Calculated properties

1. MgZnO2 (Pmc21) with Si on 12.5% of the Mg sites (2.6×10²¹ cm⁻³), ordered alloy, periodic array of neutral dopants, at the undoped r2SCAN lattice, no spin-orbit coupling: HSE06 on r²SCAN geometries (remark: this method missed its lab check) theoretical electron-induced band gap change in the pristine host (jellium model, equal carrier density) -0.514 eV, increase in the absorption threshold energy on adding the same number of electrons to the undoped host in jellium 1.956 eV, electron optical effective mass (undoped host, same electron concentration, jellium background) 0.654 m0, bare plasma frequency ωp of the dopant-free host with equally many electrons in jellium 3.34 eV
2. ZnO (space group P63mc) with 1.39% I occupancy of the O sites (5.9×10²⁰ I atoms per cm³), periodic dopants in the neutral charge state, lattice vectors of the r2SCAN-relaxed undoped host, spin-orbit effects omitted: TASK on r²SCAN geometries (remark: the same calculation in HSE06 missed its lab check) theoretical electron-induced band gap change in the pristine host (jellium model, equal carrier density) -0.029 eV, increase in the absorption threshold energy on adding the same number of electrons to the undoped host in jellium 0.857 eV, electron optical effective mass (undoped host, same electron concentration, jellium background) 0.397 m0, bare plasma frequency ωp of the dopant-free host with equally many electrons in jellium 1.43 eV
3. ZnSe (F-43m) with a substitutional chlorine concentration of 1.4×10²¹ cm⁻³ (6.25% of the selenium sublattice), periodic dopants in the neutral charge state, lattice vectors of the r2SCAN-relaxed undoped host, spin-orbit effects omitted: TASK on r²SCAN geometries (remark: the same calculation in HSE06 missed its lab check) theoretical electron-induced band gap change in the pristine host (jellium model, equal carrier density) -0.075 eV
4. hexagonal 2H-WSe2 (P63/mmc) with Se sites 2.08% occupied by Sb (6.7×10²⁰ dopants/cm³), bulk layered compound, periodic impurities in the neutral charge state, lattice vectors from r2SCAN+rVV10 before doping, SOC off: TASK on r²SCAN+rVV10 geometries (remark: the same calculation in HSE06 missed its lab check) theoretical bandgap shift of the undoped host with the same number of holes and a uniform compensating background 0.004 eV